Simulation summary

| crystal | symmetry | case | method | remark | harmonic average of the effective mass of holes over crystal directions [m0] |
|---|---|---|---|---|---|
| WMoS2Se2 | Pm | - | revPBE | - | 0.731 |
| alpha-aluminum hydride | - | -2.4% biaxial strain parallel to (0001), zero out-of-plane strain | PW91 | doubtful | 1.529 |
| S4TiZr | No. 156 | -1.5% uniaxial strain parallel to [11-20] | PBE+D3(BJ) | doubtful: the gap is so narrow that the bands may be inverted | 0.328 |
| SnO2 (tin dioxide) | No. 180 | - | r²SCAN | doubtful | 6.444 |
| As4Se3S3 | - | sheet, +4% uniaxial strain along a shortest lattice vector | PBE | - | 0.680 |
| MgGeN2 (magnesium germanium nitride) | No. 156 | - | LDA | doubtful | 0.503 |
| CdO8W2Zn | No. 3 | strained +1.5% in shear between [001] and [010] | PBE | doubtful | 1.882 |
| SrGeO3 | R32 | - | LDA | doubtful | 2.211 |
| SnGeO2 | Cm | - | LDA | - | 1.020 |
| SiO2 (silica) | No. 139 | - | r²SCAN | doubtful | 1.733 |
| AlBN2 | No. 156 | - | LAK | - | 0.816 |
| BrMgNZn | No. 160 | P = 0.5 GPa | PBE+D3(BJ) | - | 0.668 |